Calculations on the (Si_Ga + Be_Ga) complex in beta-gallium oxide (charge +1, spin 1/2, on the Ga site with 4 O at a mean 1.84 Å and the Ga site with 4 O at a mean 1.84 Å, about Cs symmetry, nucleus: Ga with 6 O at 1.90 to 2.06 Å, 2.06 Å from the atom with the most spin, mean of 2 alike) with HSE06 yield a nuclear quadrupole coupling constant (NQCC) of gallium-69 of -18.8 MHz, a quadrupole asymmetry parameter of 0.48, a N↑ − N↓ in the atom's Voronoi cell of -0.007 electrons, a s-orbital spin population in the atom's PAW sphere of -0.003 electrons and a spin-up minus spin-down p occupation in the atom's PAW sphere of -0.006 electrons.

Calculations on the (O_N + Fe_Ga) complex in gallium nitride (charge 0, spin 2, about Cs symmetry, nucleus: Ga with 4 N at 1.90 to 1.96 Å, 3.28 Å from the atom with the most spin) with r²SCAN on HSE06 geometries yield a nuclear quadrupole coupling constant (NQCC) of gallium-69 of -14.6 MHz and a N↑ − N↓ in the atom's Voronoi cell of 0.001 electrons.